Calculated properties

DFT-LDA predicts that a sheet of FeOCl-type titanium nitride iodide (2-layer-thick film) (remark: doubtful: the k-mesh, or the interpolation on it, may be too coarse) has a vacuum work function of 5.51 eV.